Calculated properties

Compound	Space group	Case	Functional	Remark	Result
H-terminated Si(111)	-	reaction Si3H8(g) + H* → Si2H5* + SiH4(g) (exchange with a surface group; the molecule's Si atom gives one of its own H atoms to the leaving group, and takes the surface's) at a surface Si atom, calculated in a cell of 1.15 square nanometers	r²SCAN+rVV10	the saddle covers only part of the step	ZPE correction to the activation energy relative to the adsorbed state -0.02 eV; ZPE(TS) − ZPE(separated reactants) -0.01 eV
H-covered In0.25Ga0.75N(0001)	-	reaction Mg(C5H5)2(g) + H* → MgC5H5* + C5H6(g) (exchange with a surface group; the molecule's C atom bonds to the surface group's H atom, and the rest of the molecule stays on the surface) at a surface Ga atom, H on three top atoms in four, 1.11 nm² cell	rev-vdW-DF2//r²SCAN+rVV10	not checked against measurements; one random arrangement of the alloy	activation energy from an intermediate 1.08 eV; ETS − E(separated reactants) 0.11 eV; reverse activation energy from an intermediate 0.44 eV; energetic span of the reaction path, desorption included (largest rise from any state to a later one) 1.43 eV
MoO2Cl2 adsorbed on Mo(110) already carrying 3.6 CH3 adsorbates per square nanometre	-	1.12 nm² of surface per periodic cell	optB88-vdW//rev-vdW-DF2	the same calculation in rev-vdW-DF2 missed its lab check on clean surfaces	adsorbate binding energy (negative = attractive) -4.53 eV
β-Si3N4(0001) surface with 6.0 NH2 and 6.0 NH groups per nm²	-	etch step (*N)SiF3 + H2O(g) + H2O(g) → *NH + H2O(g) + SiF3(OH)(g) (H2O breaking the last Si-N back bond, with a second H2O as the proton's relay; once the site has reacted with 2 HF; the site also has a dative bond), simulation cell with a 1.50 nm² cross-section parallel to the surface	ωB97M-V//r²SCAN+rVV10 with a CCSD(T) cluster correction	r2SCAN+rVV10 missed its lab check on barriers; a higher saddle may lie on the way; other bonds change too; the by-product is still bonded; the reference surface relaxed to a lower form	transition-state energy relative to the adsorbed products 1.75 eV; effective barrier including desorption, defined as the largest rise from any state to a later state 1.28 eV
the gas-phase reaction TeHCl → TeCl + H	-	-	ωB97M-V//PBE0-D3(BJ)	spin-orbit coupling is treated only roughly	DH_298 (bond dissociation enthalpy) 250.9 kJ mol⁻¹; free energy change ΔG for the reaction at 298 K, 1 bar 223 kJ mol⁻¹; free energy change ΔG for the reaction at 500 K, 1 bar 203 kJ mol⁻¹; free energy change ΔG for the reaction at 700 K, 1 bar 182 kJ mol⁻¹
CCCC* + C2* formation from open-chain C6* on Mo3Si(110) with Si termination	-	chain-C6: a chain of bare carbon atoms	RPBE//rev-vdW-DF2	-	activation energy from the adsorbed reactant 1.03 eV
alpha-Al2O3	R-3c	Ru on Al's site, net spin 1 μB at charge 0 and 0 μB at charge -1	HISS	-	total mass-weighted distortion ΔQ (0/-1) 1.01 amu^½ Å; largest atom displacement on changing charge state, 0/-1 0.07 Å
Ir(111)-(2×2)-O (θ = 1/4, fcc sites)	-	C atom (bonded to 3 H and N; one of 8 alike) of intact adsorbed Sn(NMe2)4, surface coverage 0.98 nm⁻²	PBEsol ΔSCF on r²SCAN+rVV10 geometries	its lab check passed, but had no case like this; partly dissociated, with a bond stretched by over 18%	binding energy Eb of the carbon 1s level with respect to the Fermi energy after calibration to one experimental line 284.32 eV
gaseous CHFClBr	-	name: bromochlorofluoromethane	ωB97X-D3(BJ)	-	zero point energy (ZPE) 0.582 eV; lowest harmonic vibrational wavenumber 230 cm^-1; highest harmonic frequency ω_max 3183 cm^-1
bare (111) face of platinum	-	reaction [C4H9S]* + Ru(tmm)(CO)3 → [C4H9S]Ru(tmm)(CO)2* + CO (Ru(tmm)(CO)3 = tricarbonyl(trimethylenemethane)ruthenium) at a full inhibitor layer of butanethiol (bound by BuSH → C4H9S* + ½ H2; 5.4 per nm²), less one molecule per cell,, A = 1.67 nm², P = 10 Pa	transition-state theory on r²SCAN+rVV10	not checked against measurements; from a constrained structure, not a true saddle; the true top may be higher; with estimated vibrations	log10 of the first-order pre-exponential factor for reaction of the adsorbed species in s⁻¹ at 250 °C 11.8; base-10 logarithm of the unimolecular rate constant from the adsorbed state in s⁻¹ at 250 °C -13.4
gas-phase dissociation ZnCpCl → ZnCp + Cl	-	-	B2GP-PLYP-D3(BJ)//ωB97X-D3(BJ)	not checked against measurements	BDE(0 K) 4.29 eV
AlN(0001) slab in which three of every four top aluminum atoms carry NH2 and the fourth carries NH3	-	reaction N-H* + Ru(tmm)(CO)3 → N-Ru(CO)3(tmm·H)* (with one of the surface's NH2 pulled off it and onto the Ru in the product's settled form, so that the unit has no bond to the surface; Ru(tmm)(CO)3 = tricarbonyl(trimethylenemethane)ruthenium), A = 1.00 nm², P = 10 Pa	transition-state theory on rev-vdW-DF2//r²SCAN+rVV10	this method missed its lab check on sticking probabilities; a lower path may exist; other bonds change too; the polar slab has an unscreened field; with estimated vibrations	base-10 logarithm of the unimolecular rate constant from the adsorbed state in s⁻¹ at 250 °C -9.1
the reaction CH3OH* → CH3* + OH* on Al-terminated θ-CuAl2(001)	-	-	r²SCAN+rVV10//rev-vdW-DF2	the same calculation in rev-vdW-DF2 missed its lab check	activation energy from the adsorbed reactant 1.17 eV; apparent activation energy relative to the gas-phase reactant 0.26 eV
surface-bound N atom on the Al-terminated Al3Ta(110) slab	-	1.4 × 10¹⁴ N atoms/cm², lowest-energy position	RPBE on rescaled rev-vdW-DF2 geometries	the same calculation in rev-vdW-DF2 missed its lab check on pure metals	energy of adsorption per nitrogen atom from NH3 gas with 3/2 H2 gas given off (negative for an exothermic process) 0.35 eV
elementary step CH3CHCH3* + * → CH3CHCH2* + H* on Al3Ti(110) with Al termination	-	-	harmonic transition-state theory on RPBE//rev-vdW-DF2	-	log₁₀ of the forward rate constant kf (s⁻¹) at 200 °C -0.5; log₁₀ of the forward rate constant kf (s⁻¹) at 300 °C 1.9; log₁₀ of the forward rate constant kf (s⁻¹) at 400 °C 3.5; log10 of the site-normalized backward rate constant in s⁻¹ at unit coverages, 300 °C 9.1
the gas-phase reaction AlHF2 → AlF2 + H	-	-	ωB97M-V//PBE0-D3(BJ)	not checked against measurements	DH_298 (bond dissociation enthalpy) 365.7 kJ mol⁻¹; free energy change ΔG for the reaction at 298 K, 1 bar 331 kJ mol⁻¹; free energy change ΔG for the reaction at 500 K, 1 bar 307 kJ mol⁻¹; free energy change ΔG for the reaction at 700 K, 1 bar 283 kJ mol⁻¹
one Zr atom on free-standing pristine monolayer 1H-NbS2	-	-	RPBE on rev-vdW-DF2 geometries	the same calculation in r2SCAN+rVV10 missed its lab check	binding energy at the most stable site, relative to the free atom (positive = bound) 7.11 eV; transition-state energy relative to the isolated atom, for passage through the sheet -3.73 eV
the aqueous cleavage of the Ti-O bond of Ti(OH)3-OTi(OH)3 (a cluster model of TiO2) by F⁻	-	3 further explicit waters, etchant at 1 mol/L, a path on which the metal first binds the new group	r²SCAN-D4/SMD//B3LYP-D4	this method missed its lab check; the metal has fewer neighbors than in many solids, so may react far more easily than its film; the metal may hold too few waters; ωB97M-V's barriers on metals are below measured ones; forms with a further bridge, which can be much lower, were left out	Gibbs energy of activation at 25 °C taken as the largest increase from the reactants or any preceding minimum 42.3 kJ mol⁻¹; log10(k_Eyring/s⁻¹) per bond at 25 °C with 1 mol/L etchant 5.4
wurtzite GaN	P63mc	O on N's site next to interstitial F, charge +1, spin 1/2, about C1 symmetry	DD-PBE0 on HSE06 geometries	this charge is never the stable one	summed spin population Σρ(F) 0.06 electrons; summed spin population Σρ(Ga) -0.01 electrons; summed spin population Σρ(N) 0.94 electrons; summed spin population Σρ(O) 0.00 electrons
AlI + Cl⁺ dissociation channel of isolated AlClI⁺	-	-	ωB97M-V//ωB97X-D3(BJ)	not checked against measurements	dissociation energy at 0 K 8.53 eV
the gas-phase dissociation CrOCl3⁺ → CrOCl2 + Cl⁺	-	-	ωB97M-V//ωB97X-D3(BJ)	not checked against measurements; unsure, as CCSD(T) disagrees; the double hybrid and the other functionals disagree	dissociation energy at 0 K 4.64 eV
HCHO adsorbed on the Co/Si-terminated CoSi2(110) surface	-	-	rev-vdW-DF2	this method missed its lab check on binding energies	free energy of adsorption with harmonic vibrational contributions at 200 °C and 10 Pa -0.64 eV; free energy of adsorption with harmonic vibrational contributions at 300 °C and 10 Pa -0.38 eV; free energy of adsorption with harmonic vibrational contributions at 400 °C and 10 Pa -0.12 eV
Al2O3/Al0.25Ga0.75N(0001)	-	O atom (bonded to 3 Al at 1.70 to 2.01 Å; 2.6 Å from the defect's centre; 2.9 Å into the amorphous Al2O3 from the interface at the N face (000-1) of Al0.25Ga0.75N) at an O vacancy (charge 0; 1.1 Å into the amorphous Al2O3 from the interface at the N face (000-1) of Al0.25Ga0.75N) in a stack	HSE06	one small model of the interface; the glass has partly ordered; atoms move off their sites	ground-state intrinsic atomic orbital charge q_IAO of O -0.91 e
bulk Al0.67Sc0.33N in the wurtzite structure	-	ordered alloy with zigzag chains of the rarer cation, at +1% biaxial strain in its (0001) plane	r²SCAN+rVV10	not checked against measurements	edge a of its 12-atom cell 5.693 Å; edge b of its 12-atom cell 5.714 Å; edge c of its 12-atom cell 4.899 Å